Simulation summary

r²SCAN+rVV10 run on hexagonal Si3N4 (10-10) with a PtGe2 (010) overlayer finished: shortest distance across = 1.93 Å, interface dipole = -1.03 eV
r²SCAN+rVV10 run on CaSc2O4 (001) with a Ta (110) overlayer finished: shortest distance across = 1.98 Å, interface dipole = 2.38 eV
r²SCAN+rVV10 run on AgIn5Se8 (001) with a LaS (100) overlayer finished: shortest distance across = 3.04 Å, interface dipole = -2.45 eV
r²SCAN+rVV10 run on Cu2ZnSiTe4 (001) with a MoSi2 (001) overlayer finished: shortest distance across = 2.24 Å, interface dipole = 0.413 eV
r²SCAN+rVV10 run on Ba3MgNb2O9 (11-20) with an Au (110) overlayer, coincidence cell 3 finished: shortest distance across = 2.11 Å, interface dipole = 0.768 eV
r²SCAN+rVV10 run on Im-3m Na(110) on Cmmm CdUO4(010) finished: shortest distance across = 2.21 Å, interface dipole = -1.99 eV
r²SCAN+rVV10 run on RbAu (110) with a Lu (10-10) overlayer finished: shortest distance across = 2.72 Å, interface dipole = 1.20 eV
r²SCAN+rVV10 run on Mg2Si (111) with a Ta4AlC3 (0001) overlayer finished: shortest distance across = 2.64 Å, interface dipole = 2.06 eV
r²SCAN+rVV10 run on Si (111) with a BaHBr (001) overlayer finished: shortest distance across = 2.49 Å
r²SCAN+rVV10 run on Fd-3m MgSc2S4(110) on Fd-3m C(110) finished: shortest distance across = 1.84 Å
r²SCAN+rVV10 run on Fm-3m ScSe(100) on Pnma Sb2Se3(100), fit 2 finished: shortest distance across = 2.59 Å, interface dipole = -0.626 eV
r²SCAN+rVV10 run on RbCaF3 (100) with a LaMg (100) overlayer finished: shortest distance across = 2.63 Å, interface dipole = 2.45 eV
r²SCAN+rVV10 run on Pm-3m MgAg(111) on Pnma BaSi2O5(100) finished: shortest distance across = 1.97 Å, interface dipole = 2.88 eV
r²SCAN+rVV10 run on R-3m Ti5Al2C3(0001) on Fd-3m ZnCr2O4(111) finished: shortest distance across = 1.89 Å, interface dipole = 0.361 eV
r²SCAN+rVV10 run on Amm2 BaTiO3(010) on I-43d Sc4C3(110) finished: shortest distance across = 1.92 Å
r²SCAN+rVV10 run on P-62m TaN(10-10) on Pnna SnWO4(010) finished: shortest distance across = 2.14 Å
r²SCAN+rVV10 run on P63/mmc Ti2AlN(0001) on Cmcm Ca3VN3(010) finished: shortest distance across = 2.11 Å, interface dipole = 3.78 eV
r²SCAN+rVV10 run on Ba3P14 (10-1) with a NiSi (011) overlayer, coincidence cell 3 finished: shortest distance across = 2.19 Å, interface dipole = 1.13 eV
r²SCAN+rVV10 run on VN (100) with a MnAl (101) overlayer finished: shortest distance across = 1.98 Å
r²SCAN+rVV10 run on Bi2Te3 (0001) with a LaZn (110) overlayer finished: shortest distance across = 2.75 Å, interface dipole = -1.17 eV
r²SCAN+rVV10 run on NaH (100) with a Tb (10-11) overlayer finished: shortest distance across = 2.20 Å, interface dipole = 2.28 eV
r²SCAN+rVV10 run on monoclinic HfZrO4 (001) [ferroelectric hafnia (100)] with a Ni2Si (100) overlayer finished: shortest distance across = 1.90 Å, interface dipole = -0.162 eV
r²SCAN+rVV10 run on Fm-3m TiN(100) on R-3m Sr3P2O8(01-12) finished: shortest distance across = 2.19 Å, interface dipole = 0.888 eV
r²SCAN+rVV10 run on Fm-3m ZrB12(110) on F-43m ScPtSb(110) finished: shortest distance across = 2.11 Å, interface dipole = 1.06 eV
r²SCAN+rVV10 run on AlN (10-10) with a Ta2Se (001) overlayer finished: shortest distance across = 2.77 Å, interface dipole = -0.610 eV
r²SCAN+rVV10 run on tetragonal GeO2 (100) with an Al (100) overlayer finished: shortest distance across = 1.72 Å, interface dipole = -1.23 eV
r²SCAN+rVV10 run on TlInTe2 (100) with an Al (100) overlayer, coincidence cell 3 finished: shortest distance across = 2.79 Å, interface dipole = -0.375 eV
r²SCAN+rVV10 run on P63/mmc CrSb(0001) on P63mc AlN(11-20) finished: shortest distance across = 1.99 Å, interface dipole = -0.457 eV
r²SCAN+rVV10 run on AlP (100) with a Ni (100) overlayer finished: shortest distance across = 2.15 Å, interface dipole = -1.34 eV
r²SCAN+rVV10 run on As2Te3 (001) with a Cr (110) overlayer finished: shortest distance across = 2.51 Å, interface dipole = 0.867 eV
r²SCAN+rVV10 run on HfSiO4 (100) with a Si (111) overlayer finished: shortest distance across = 1.80 Å
r²SCAN+rVV10 run on BaSrTi2O6 (100) [perovskite (110)] with a HfMo2 (100) overlayer finished: shortest distance across = 2.07 Å, interface dipole = -0.123 eV